Calculated properties

We ran DFT-r2SCAN on Pd4Pt2Au3 (C2/m, no. 12) and found that its permittivity at 633 nm (ε1) is -14 and its permittivity at 633 nm (ε2) is 19. When MgPdCu4 (F-43m) is calculated with DFT-r2SCAN, the permittivity at 633 nm (ε1) is -9.3 and the permittivity at 633 nm (ε2) is 19. We ran DFT-r2SCAN on ScCr2B2 (I4/mmm) and found that its permittivity at 633 nm (ε1) is 9.9 and its permittivity at 633 nm (ε2) is 29. We ran DFT-r2SCAN on CaMg2Au4In (R-3m, no. 166) and found that its permittivity at 633 nm (ε1) is -13 and its permittivity at 633 nm (ε2) is 19. We ran DFT-r2SCAN on Ba2Ag4Zn3Al (P-4m2, no. 115) and found that its permittivity at 633 nm (ε1) is -14 and its permittivity at 633 nm (ε2) is 18. When BaMg2Cu (Cmcm) is calculated with DFT-r2SCAN, the permittivity at 633 nm (ε1) is -3.5 and the permittivity at 633 nm (ε2) is 18. When Mg3Cu4Ge4 (Immm, no. 71) is calculated with DFT-r2SCAN, the permittivity at 633 nm (ε1) is 0.18 and the permittivity at 633 nm (ε2) is 19. When La2Pd3GaSi4 (P-4m2) is calculated with DFT-r2SCAN, the permittivity at 633 nm (ε1) is 2.7 and the permittivity at 633 nm (ε2) is 16. When Mg3Ag12Zn (P4/mmm) is calculated with DFT-r2SCAN, the permittivity at 633 nm (ε1) is -16 and the permittivity at 633 nm (ε2) is 1.7. We ran DFT-r2SCAN on Ca2AgGa3Al4 (P-4m2, no. 115) and found that its permittivity at 633 nm (ε1) is 8.3 and its permittivity at 633 nm (ε2) is 23. When ordered Pd3In0.75Ga0.25 (P4/mmm, no. 123) is calculated with DFT-r2SCAN, the permittivity at 633 nm (ε1) is -12 and the permittivity at 633 nm (ε2) is 31. When LaScTiIr2 (I-4m2) is calculated with DFT-r2SCAN, the permittivity at 633 nm (ε1) is 3.0 and the permittivity at 633 nm (ε2) is 16. When LaRhGe2Si (I4mm) is calculated with DFT-r2SCAN, the permittivity at 633 nm (ε1) is 2.8 and the permittivity at 633 nm (ε2) is 22. When Ba2Ga3Al4Ge (P-4m2, no. 115) is calculated with DFT-r2SCAN, the permittivity at 633 nm (ε1) is 5.3 and the permittivity at 633 nm (ε2) is 28. We ran DFT-r2SCAN on Ba2AgIn (P4/mmm, no. 123) and found that its permittivity at 633 nm (ε1) is -2.4 and its permittivity at 633 nm (ε2) is 7.3. We ran DFT-r2SCAN on ZrTiMn (Imma, no. 74) and found that its permittivity at 633 nm (ε1) is 0.74 and its permittivity at 633 nm (ε2) is 24. We ran r2SCAN+rVV10 on La4BiNS2 (Cmcm, no. 63) and found that its permittivity at 633 nm (ε1) is 6.5 and its permittivity at 633 nm (ε2) is 5.2. When ThRu2Si2 (I4/mmm, no. 139) is calculated with DFT-r2SCAN, the permittivity at 633 nm (ε1) is 10 and the permittivity at 633 nm (ε2) is 15. We ran DFT-r2SCAN on CaSc2Cu3 (P4/mmm, no. 123) and found that its permittivity at 633 nm (ε1) is -4.6 and its permittivity at 633 nm (ε2) is 8.9. We ran DFT-r2SCAN on Ti6CO2 (Pnnm, no. 58) and found that its permittivity at 633 nm (ε1) is 4.3 and its permittivity at 633 nm (ε2) is 18. We ran DFT-r2SCAN on Y2Ir3Cu (R-3m) and found that its permittivity at 633 nm (ε1) is -2.5 and its permittivity at 633 nm (ε2) is 20. We ran DFT-r2SCAN on Sc5Si2Sb2 (Cmce, no. 64) and found that its permittivity at 633 nm (ε1) is 3.5 and its permittivity at 633 nm (ε2) is 16. When Zr5Fe4Ir (P4/mmm, no. 123) is calculated with DFT-r2SCAN, the permittivity at 633 nm (ε1) is 2.1 and the permittivity at 633 nm (ε2) is 20. We ran DFT-r2SCAN on Mg3Cu2Ga (Fd-3m, no. 227) and found that its permittivity at 633 nm (ε1) is -27 and its permittivity at 633 nm (ε2) is 28.